Simulation summary

| compound | symmetry | functional | unit cell dimension a [angstrom] | unit cell dimension c [angstrom] |
|---|---|---|---|---|
| TaSi4C5 | P3m1 | DFT-r2SCAN | 3.129 | 13.11 |